DFT results

Compound; Space group; Method; Remark; Elastic modulus C44 [GPa]; VRH Poisson's ratio; vL (polycrystal) [km s⁻¹]; Transverse elastic wave velocity in the polycrystal [km s⁻¹]; ΘD (elastic) [K]
tantalum tungsten molybdenum carbide (TaWMo2C4); P3m1, no. 156; MACE-MPA-0 (machine-learned potential); -; 111.0; 0.328; 7.070; 3.575; 543.2
Mg2Hg2STe3; R3m, no. 160; SevenNet-l3i5 (machine-learned potential); -; 11.56; 0.335; 3.043; 1.515; 157.7
V-W-Zn compound VWZn; P3m1, no. 156; MACE-MPA-0 (machine-learned potential); -; 49.61; 0.341; 4.856; 2.383; 326.2
beryllium cadmium telluride (BeCd5Te6); P3m1, no. 156; PET-OMat-S (machine-learned potential); -; 12.49; 0.338; 3.163; 1.564; 161.2
PbCd2SeTe2; I4/mmm, no. 139; MACE-MPA-0 (machine-learned potential); -; 15.66; 0.307; 3.068; 1.618; 174.7
Nb7Pb; I4/mmm; MACE-MPA-0 (machine-learned potential); -; 35.85; 0.400; 4.883; 1.995; 252.9
V-Ni compound VNi3; P63/mmc, no. 194; PET-OMat-S (machine-learned potential); -; 77.34; 0.303; 6.291; 3.344; 498.1
Mn-Pd-Ni compound Mn3PdNi4; I4/mmm, no. 139; SevenNet-0 (machine-learned potential); doubtful: it relaxed to a cell whose proportions differ from the given one's by over 8%; 61.42; 0.351; 5.057; 2.424; 348.6